Simulation summary

- TiAl2 (001) surface (space group I4_1/amd), film thickness 12.1 Å: r2SCAN+rVV10 work function φ 4.41 eV
- ordered VSe0.5S0.5 (space group Pmc2_1): vdW-DF-C09 (remark: doubtful: it includes the strain energy of another functional's geometry) formation enthalpy -0.91 eV/atom
- BaMnRhP2 (space group I-4m2), neutral V(Ba) defect, 25-atom supercell: LDA electronic DOS in a window of about ±0.4 eV centered on the Fermi energy 0.678 states/eV per atom
- Rb2SrSn2Se4 (100) surface (space group C2/m), film thickness 7.9 Å: LAK ionization potential (IP) 4.79 eV
- Cs2HOCl, (010) thin film, ca. 9 Å thick, in the ordered crystal's own setting, outermost Cs sites occupied by Tl: LDA calculated min. direct gap 3.385 eV
- Cs2K2ZnBi2 (space group R-3m): PBEsol formation enthalpy -0.35 eV/atom
- BiSO (100) surface (space group I4/mmm), film thickness 7.8 Å: SOGGA (remark: doubtful: it includes the strain energy of another functional's geometry) surface energy per unit area 0.56 J/m^2
- TaMo3S6Se2 (space group P-6m2): HSE12 electronic DOS in a window of about ±0.4 eV centered on the Fermi energy 0.135 states/eV per atom